crystal & space group & theory & result \\
\hline
PbInS$_2$Cl & #11 & r2SCAN+rVV10 & electron occupation of the 3p subshell per sulfur atom 4.6; DOS-weighted average of E − E$_{VBM}$ over occupied S 3p states -2.02 eV; electron occupation of the 3p subshell per chlorine atom 5.5; DOS-weighted average of E − E$_{VBM}$ over occupied Cl 3p states -2.67 eV \\
La$_{14}$ScSn & #123 & DFT (r2SCAN) & electron occupation of the 5d subshell per lanthanum atom 2.3; centroid of the occupied La 5d PDOS (E$_F$ = 0) -0.94 eV; electron occupation of the 4f subshell per lanthanum atom 0.1; centroid of the occupied La 4f PDOS (E$_F$ = 0) -0.62 eV; electron occupation of the 3d subshell per scandium atom 1.5; centroid of the occupied Sc 3d PDOS (E$_F$ = 0) -0.67 eV \\
Ce$_2$PaO$_6$ & #164 & DFT (r2SCAN) & electron occupation of the 5d subshell per cerium atom 1.3; centroid of the occupied Ce 5d PDOS (E$_F$ = 0) -4.90 eV; electron occupation of the 4f subshell per cerium atom 1.0; centroid of the occupied Ce 4f PDOS (E$_F$ = 0) -1.80 eV; electron occupation of the 6d subshell per protactinium atom 1.5; centroid of the occupied Pa 6d PDOS (E$_F$ = 0) -5.79 eV \\
ScPd8Ga2 & C2/m & DFT (r2SCAN) & electron occupation of the 4p subshell per gallium atom 2.1; centroid of the occupied Ga 4p PDOS (E$_F$ = 0) -3.87 eV \\
IrCu$_5$Ga$_2$ & #55 & DFT (r2SCAN) & electron occupation of the 5d subshell per iridium atom 8.2; centroid of the occupied Ir 5d PDOS (E$_F$ = 0) -2.99 eV; electron occupation of the 3d subshell per copper atom 9.7; centroid of the occupied Cu 3d PDOS (E$_F$ = 0) -3.37 eV; electron occupation of the 4s subshell per gallium atom 1.3; centroid of the occupied Ga 4s PDOS (E$_F$ = 0) -7.36 eV \\
Y2SnI2 & P-3m1 & r2SCAN+rVV10 & electron occupation of the 5p subshell per iodine atom 5.3; DOS-weighted average of E − E$_{VBM}$ over occupied I 5p states -3.97 eV \\
Ba$_2$MgPd$_3$As$_4$ & #115 & DFT (r2SCAN) & electron occupation of the 5p subshell per barium atom 6.0; centroid of the occupied Ba 5p PDOS (E$_F$ = 0) -13.31 eV; electron occupation of the 4d subshell per palladium atom 9.3; centroid of the occupied Pd 4d PDOS (E$_F$ = 0) -3.10 eV; electron occupation of the 4s subshell per arsenic atom 1.8; centroid of the occupied As 4s PDOS (E$_F$ = 0) -10.90 eV \\
Ca$_8$SnGe$_2$ & #12 & DFT (r2SCAN) & electron occupation of the 5s subshell per tin atom 1.7; centroid of the occupied Sn 5s PDOS (E$_F$ = 0) -7.41 eV; electron occupation of the 5p subshell per tin atom 4.3; centroid of the occupied Sn 5p PDOS (E$_F$ = 0) -1.93 eV; electron occupation of the 4s subshell per germanium atom 1.7; centroid of the occupied Ge 4s PDOS (E$_F$ = 0) -8.33 eV \\
BaRhIrAs$_2$ & #119 & DFT (r2SCAN) & electron occupation of the 5p subshell per barium atom 6.0; centroid of the occupied Ba 5p PDOS (E$_F$ = 0) -14.30 eV; electron occupation of the 4d subshell per rhodium atom 8.2; centroid of the occupied Rh 4d PDOS (E$_F$ = 0) -3.33 eV; electron occupation of the 5d subshell per iridium atom 7.9; centroid of the occupied Ir 5d PDOS (E$_F$ = 0) -3.59 eV \\
KAsF$_6$ & #148 & DFT (r2SCAN) & electron occupation of the 3p subshell per potassium atom 6.0; DOS-weighted average of E − E$_{VBM}$ over occupied K 3p states -8.76 eV; electron occupation of the 4s subshell per arsenic atom 0.6; DOS-weighted average of E − E$_{VBM}$ over occupied As 4s states -8.24 eV; electron occupation of the 4p subshell per arsenic atom 0.9; DOS-weighted average of E − E$_{VBM}$ over occupied As 4p states -4.50 eV \\
Ba$_4$TiNb$_3$O$_{12}$ & #229 & r2SCAN+U & electron occupation of the 2p subshell per oxygen atom 5.0; centroid of the occupied O 2p PDOS (E$_F$ = 0) -5.43 eV \\
LaPd$_2$Au$_{10}$ & #69 & DFT (r2SCAN) & electron occupation of the 5d subshell per gold atom 9.7; centroid of the occupied Au 5d PDOS (E$_F$ = 0) -4.23 eV \\